When SrGa2Sb2O7 (R32) is calculated with DFT (r2SCAN), the NLO coefficient d_powder is 2.05 pm/V, the maximum SHG coefficient d for parallel pump and harmonic polarizations is 2.97 pm/V and the Miller's ratio is 0.142 pm/V.